Computed values

When BaMgRuGa2 (No. 123) is calculated with r2SCAN, the elastic stiffness constant C11 is 200 GPa, the elastic stiffness constant C12 is 12.9 GPa, the elastic stiffness constant C13 is 9.2 GPa, the elastic stiffness constant C33 is 159 GPa, the elastic stiffness constant C44 is 18.5 GPa and the elastic stiffness constant C66 is 21.6 GPa.